DFT results

## (001)-oriented MoPd12 surface (Im-3, cubic), 7.3 Å film
HSE06 results
vacuum work function: 4.9 eV

## LaSb2 (P21/c, monoclinic)
HSE06 results
calculated E_g: 0.0 eV
measured: LaSb2 (Cmce): band gap = 0 eV (a metal, no gap)

## (110)-oriented Nowotny–Juza LiZnAs surface, 4.2 Å film
PBEsol results
surface formation energy: 0.5 J/m^2

## Co2AlGa3 (Pn-3m, cubic)
PBEsol+DMFT results
largest lasting magnetic moment of any d shell in the paramagnetic regime: 0.155 μB
maximum equal-time d-shell moment: 1.340 μB
mass enhancement m*/m: 1.296